DFT results

At the r2SCAN+rVV10 level, LaSn$_{2}$Te$_{4}$ [Cmcm] shows a mean atomic volume of 33.2 Å³/atom.
At the DFT-r2SCAN level, Zr3C2 [Fddd] shows an intensity reflection coefficient at 450 nm of 37 %, an intensity reflection coefficient at 550 nm of 42 %, an intensity reflection coefficient at 633 nm of 46 % and an intensity reflection coefficient at 650 nm of 46 %.
At the DFT-r2SCAN level, LaMgPd$_{2}$Zn$_{2}$ [P-3m1] shows an average net Bader charge per La atom of 1.55 e, an average net Bader charge per Mg atom of 1.56 e, an average net Bader charge per Pd atom of -1.35 e and an average net Bader charge per Zn atom of -0.21 e.
According to DFT-r2SCAN, La$_{7}$Ir$_{5}$In$_{6}$Ge$_{3}$ [P-6] has a formation energy from the elements of -0.82 eV per atom.
At the r2SCAN+U level, CrMnYO5 [P2_1/c, #14] shows a minimum Cr–O interatomic distance of 1.84 angstrom, a minimum Mn–O interatomic distance of 1.90 angstrom and a minimum Y–O interatomic distance of 2.31 angstrom.
According to DFT-r2SCAN, Y$_{2}$AsSe [P4/mmm] has a rigidity modulus of 54.8 GPa, a modulus of elasticity of 135 GPa, a Poisson coefficient of 0.23, a crystal density of 5.69 g/cm3, a bulk modulus of elasticity of 84.3 GPa and an elastic anisotropy (universal index) of 0.89.
According to DFT-r2SCAN, LaScSi [P4/nmm] has an average net Bader charge per La atom of 1.14 e, an average net Bader charge per Sc atom of 1.26 e and an average net Bader charge per Si atom of -2.39 e.
According to DFT-r2SCAN, monoclinic AgSbS$_{2}$ [C2/c] has a C46 of -2.1 GPa.
According to DFT-r2SCAN, Ca$_{3}$Pd$_{2}$Al$_{9}$ [Immm] has a spectral extent of optical hyperbolicity of 0.00 eV and an interband ε$_{2}$ averaged over 800–2500 nm of 37.
According to r2SCAN+rVV10 shifted to the HSE06 gap, C$_{15}$H$_{19}$NO$_{3}$S [P-1] has a photon energy at which the direct absorption coefficient reaches 1 μm⁻¹ of 4.79 eV, a computed optical absorption onset relative to E$_{g}$ of 0.04 eV, a photon energy at which the direct absorption coefficient reaches 10 μm⁻¹ of 5.10 eV, a 589 nm absorption coefficient due to k-conserving transitions of 0.00 per μm and a limiting efficiency of a 0.5-micrometre-thick solar cell based on the direct absorption spectrum of 0.0 %.
According to r2SCAN shifted to the HSE06 gap, Cd(BH$_{4}$)$_{2}$ [P4$_{2}$nm] has a real part of the refractive index at 589 nm with the electric field perpendicular to c of 1.74 and an index of refraction for c-polarized light (589 nm) of 1.72.
According to DFT-r2SCAN, Li$_{3}$AmSb$_{2}$ [P-3m1] has an absolute value of the spin moment μ$_{S}$ at the Am site (SOC included) of 6.16 μ_B.